CdI2-type SiS2 [P-3m1, #164] by PET-MAD-S 1.6 (machine-learned potential) (remark: doubtful: it includes the strain energy of another functional's geometry) -> energy relative to the P6322 structure -156.1 meV/atom
YSc2Si4 [Immm, #71] by r2SCAN -> density of states within about 0.2 eV of the Fermi level 0.308 states/eV per atom, shear modulus (Hill average) 68.95 GPa, Young's modulus (Hill average) 169.4 GPa, Poisson's ratio (Hill average) 0.229, longitudinal speed of sound in a polycrystal 7.228 km/s, transverse speed of sound in a polycrystal 4.288 km/s
Cu2ZnCdGa2S6 [P1], -2.4% biaxial strain in the (001) plane by HSE06 -> volume 20 Å³/atom
Ti5TaCo6 [Cmmm, #65] by PBEsol -> formation energy -0.4 eV/atom
NiAgPt5 [R3m, #160] by PET-OMat-S (machine-learned potential) -> formation energy 0.0 eV/atom
HfV2Ta6C6 [Immm, #71], biaxially strained by -1.2% in the (010) plane by r2SCAN -> lattice constant a 4.379 Å, lattice constant b 9.258 Å, lattice constant c 9.193 Å, density 12.81 g/cm³, mean distance to the nearest neighbour 2.106 Å, shortest distance from Hf to its first shell of neighbours 2.203 Å
POF [P2_1, #4], +3.6% strain along the [001] axis, no transverse cell relaxation by GLLB-SC (remark: doubtful) -> hole mass (harmonic mean over directions) 1.505 m_e
ferroelectric LiTaO3 [R3c, #161], [0001], [11-20] shear strain component = +3.38% by PBEsol -> energy relative to the unstrained cell 3.628 meV/atom, shear stress 3.253 GPa
SbGaO3 [Pm-3m] by MACE-MPA-0 (machine-learned potential) (remark: without LO-TO splitting) -> highest zone-center phonon 646 cm-1
KMnOSe [P4/nmm, #129] by BEEF-vdW (remark: not the ground state) -> magnetic moment 1.0 μB/atom
ordered Ga0.5Al0.5P [C2/m, #12] by SG4 -> volume 20 Å³/atom
SnS2 [R-3m, #166], [1-100] axis strained uniaxially by -1.2% by r²SCAN+D3(BJ) -> energy relative to the unstrained cell 1.333 meV/atom, uniaxial stress, positive in tension -1.514 GPa